Computed values

At the r²SCAN level, hexagonal Co3W2P (P6_3/mmc, #194) shows a net spin moment of 0.00 μ_B/atom. At the r²SCAN level, Pd3Ag8 (C2/m) shows an E_f of -0.07 eV/atom. According to r²SCAN+rVV10, trigonal Mg2CaP2 (P-3m1, #164) has a lightest principal electron mass of 0.30 m_0, an electron effective mass in the heaviest direction of 2.27 m_0, an energy separation to the next conduction band at the CBM of 2.25 eV, a closest approach in energy of the next band to the lowest conduction band in the vicinity of the CBM of 1.32 eV, a magnitude of the exchange splitting of the conduction band edge of 0.00 eV and a smallest principal effective mass of holes of 0.24 m_0. At the r²SCAN level, a (170) slab of orthorhombic Nb2B3 (Cmcm, #63) shows a WF of 4.43 eV. At the r²SCANh level, BaErAl3SiO3N4 (P63mc) shows an electronic contribution to the dielectric constant of 4.02, a frequency of the softest optical mode at the Brillouin-zone center of 82 cm^-1 and a highest Γ-point phonon frequency including LO–TO splitting of 955 cm^-1. According to r²SCAN, orthorhombic InS (Pnnm, #58) has a highest principal lattice thermal conductivity (LTC) at 300 K from an r2SCAN phonon BTE calculation of 8.80 W/(m K). At the r²SCAN level, tetragonal SnMnZnO4 (P4_122, #91) shows a maximum atomic magnetic moment μ_max of 4.03 μB, a magnetization of 0.00 T and an energy change from FM to the most stable non-FM ordering of -22 meV per magnetic atom. At the HSE06 level, Hg3BeS4 (I-42m) shows a calculated direct band gap of 1.39 eV, a calculated fundamental gap including spin–orbit effects of 1.38 eV, a density ρ of 6.87 g/cm3 and a ΔE vs. competing phases of 33 meV atom⁻¹. At the HSE06 level, monoclinic ordered Mg0.8Zn0.2O (C2/m, #12) shows a calculated Eg of 5.28 eV. At the Boltzmann equation in r²SCAN+rVV10 level, rhombohedral Ga4HgSb4Te (R3m, #160) shows a fraction of the phonon thermal conductivity carried by interband tunneling at 300 K (r2SCAN BTE) of 3.39 %, an average frequency-normalised phonon linewidth at 300 K (Boltzmann transport, r2SCAN) of 2.88 % and an orientationally averaged lattice contribution to the thermal conductivity for a crystallite size of 20 nm at 300 K (vdW-corrected r2SCAN) of 1.52 W/(m K). At the r²SCAN+rVV10 level, monoclinic SnIr2Y2 (C2/c, #15) shows a ħω_p,a of 2.26 eV, an intraband plasma frequency for b-axis polarisation of 2.60 eV, an intraband plasma frequency for c-axis polarisation of 2.86 eV and a largest plasma energy ħω_p along any direction of 2.91 eV. At the r²SCAN level, a (31-2) slab of monoclinic V3Ti2C4 (C2/m, #12) shows a γ_surf of 1.98 J m-2. At the r²SCAN+rVV10 level, hexagonal Rh2Mg (P6_3/mmc, #194) shows a cell volume per atom of 15.6 Å³ per atom. At the r²SCAN+rVV10, for one domain at 0 K level, tetragonal Mn9Zn3O16 (P-4m2, #115) shows an abs(d33) of 0.0 pC/N. At the r²SCAN level, a (001) slab of monoclinic Sn2Ti5 (C2/m, #12) shows a γ_surf of 1.63 J m-2. At the r²SCAN level, LiSrBS3 (Pnma) shows a density ρ of 2.75 g/cm3, a ΔE vs. competing phases of -3 meV atom⁻¹ and a cohesion energy of 4.51 eV/atom.